First-principles data

| compound | symmetry | method | formation energy [eV per atom] |
|---|---|---|---|
| Zr$_{3}$Nb$_{3}$CN$_{5}$ | Cm | PET-OMAD-S (machine-learned potential) | -1.48 |